First-principles data

low-density amorphous InGaZnO4 (5.53 g/cm³), In atom (neighbours O at 2.06, 2.08, 2.10, 2.21 and 2.40 Å; nearest metal Ga at 3.00 Å; 4.39 Å from the defect) at an O vacancy holding one H (charge 0; as H on metal; the missing O was bonded to 2 In and 1 Ga; nearest metals In at 1.9 Å, Ga at 2.0 Å, In at 2.2 Å, Zn at 3.9 Å and Zn at 3.9 Å) | LAK on r2SCAN geometries (remark: not checked against measurements; a learned potential made the glass; the isotropic part lacks core polarization; this form is never the stable one in HSE06) | ¹¹⁵In hyperfine tensor average (Axx + Ayy + Azz)/3 77.0 MHz | smallest-magnitude eigenvalue of the In-115 hyperfine matrix 76.0 MHz | ¹¹⁵In A-tensor principal value (middle by absolute value) 77.0 MHz | A_max(¹¹⁵In) (hyperfine principal value of largest magnitude) 78.0 MHz